## (001)-oriented anatase TiO₂ after surface hydroxylation (4.7 × 10¹⁴ terminal OH groups/cm²), Ti atom (in Br2HOTi; bonded to O and 2 Br, and to 2 O of the surface) of the adsorbed product of the step O-TiBr3* + H2O → O-TiBr2(OH)* + HBr (earlier: TiBr4 binds at O-H and loses Br as HBr), surface coverage 0.78 nm⁻²
HSE06 ΔSCF on r2SCAN+rVV10 geometries results
remark: not checked against measurements; the real surface's full reconstruction is left out; the product may have lower forms; less sure for a transition metal in a compound
Ti 2p3/2 binding energy shift relative to Ti bonded to 4 Br in gas-phase TiBr₄: -1.11 eV

## pristine TiN (100) facet, surface Ti atom (bonded to 5 N, and to S of the adsorbate; level with the adsorbate-free surface's top heavy atom; one of 2 alike) beside the adsorbed product of the step H2S → SH* + H* (H2S dissociates at a bond to H), surface coverage 0.86 nm⁻²
RPBE ΔSCF on r2SCAN+rVV10 geometries results
remark: its lab check passed, but had no case like this; the product may have lower forms
ΔBE(Ti 2p3/2) vs. the substrate peak: 0.25 eV

## W(110) (clean surface), Ti atom (in Br2Ti; bonded to 2 Br, and to 4 W of the surface) of reacted TiBr4 (split into Br2Ti (on W) and 2 × Br (on W)), surface coverage 0.88 nm⁻²
PBEsol ΔSCF on r2SCAN+rVV10 geometries results
remark: not checked against measurements; other products may be lower; less sure for a transition metal in a compound
work-function-corrected Ti 2p3/2 binding energy shift vs. Ti with 4 bonded Br neighbours in TiBr₄ vapour (Φ of the adsorbate-free surface added): -4.69 eV

## bare C54-TiSi2(001), surface Ti atom (bonded to 8 Si, and to Cl and Si of the adsorbate; level with the adsorbate-free surface's top heavy atom; one of 2 alike) beside intact adsorbed SiCl2, coverage 0.64 per nm²
PBEsol ΔSCF on r2SCAN+rVV10 geometries results
remark: its lab check passed, but had no case like this; the thin slab distorts; the surface is metastable, as it has a lower form; at best metastable, as a reacted form is lower
ΔBE(Ti 2p3/2) vs. the substrate peak: 0.46 eV